Within PBEsol, wurtzite-type AlN doped with zinc on 4.17% of the cation sites and oxygen on 4.17% of the anion sites (fully relaxed, one Al$_{46}$Zn$_{2}$N$_{46}$O$_{2}$ SQS, uniform switching through the layered hexagonal (P6_3/mmc) structure) is found to have a half the switched polarization along c of 132.1 μC/cm².
wurtzite AlN with O on 6.25% of the anion sites and compensating vacancies on 2.08% of the cation sites ((0001) film at 0% biaxial strain, Al47N45O3 cell, uniform polarization reversal through the layered hexagonal structure) was studied in PBEsol, where its half the switched polarization along c equals 129.5 μC/cm².
wurtzite AlN with Ga on 8.33% of the cation sites and Gd on 8.33% of the cation sites (stress-free, one quasi-random Al40Ga4Gd4N48 cell, uniform polarization reversal through the layered hexagonal structure) was studied in LDA, where its half the switched polarization along c equals 129.5 μC/cm².
wurtzite GaN with Gd on 33.3% of the cation sites ((0001) film at +1% biaxial strain, one quasi-random Ga32Gd16N48 cell, uniform polarization reversal through the layered hexagonal structure) was studied in r2SCAN+rVV10, where its half the switched polarization along c equals 102.6 μC/cm², its mean anion travel with respect to the cation sublattice equals 1.143 Å and its mean effective charge of an anion over its switching displacement equals -3.04 e.
wurtzite-structure ZnS with 8.33% of its cation sites occupied by Mg (fully relaxed, one Zn$_{44}$Mg$_{4}$S$_{48}$ SQS, uniform switching through the layered hexagonal (P6_3/mmc) structure) was studied in PBEsol, where its half the switched polarization along c equals 63.6 μC/cm².
wurtzite AlN with Mg on 6.25% of the cation sites and compensating vacancies on 2.08% of the N sites (stress-free, one quasi-random Al45Mg3N47 cell, uniform polarization reversal through the layered hexagonal structure) was studied in r2SCAN+rVV10, where its half the switched polarization along c equals 127.4 μC/cm², its mean anion travel with respect to the cation sublattice equals 1.151 Å and its mean effective charge of an anion over its switching displacement equals -2.99 e.
Ga-doped wurtzite Zn$_{0.67}$Mg$_{0.33}$O with Ga on 8.33% of cation sites and charge-compensating vacancies on 4.17% of cation sites (fully relaxed, one Zn$_{26}$Mg$_{16}$Ga$_{4}$O$_{48}$ SQS, uniform switching through the layered hexagonal (P6_3/mmc) structure) was studied in PBEsol, where its half the switched polarization along c equals 74.8 μC/cm².